Computed values

Q: What does r2SCAN+rVV10 give for a surface Ni atom (bonded to 5 Si, and to I of the adsorbate; 0.3 Å above the adsorbate-free surface's top heavy atom) beside intact adsorbed HI on pristine NiSi(010) in the Pnma setting with b as the smallest lattice parameter (surface coverage 0.89 nm⁻²) (remark: the thin slab distorts; the surface is metastable, as it has a lower form; at best metastable, as a reacted form is lower)?
A: The shortest Ni–Si bond length is 2.26 angstrom, the max. Ni-Si bond distance is 2.48 angstrom and the interatomic distance of the Ni-I bond (substrate to adsorbate) is 2.63 angstrom.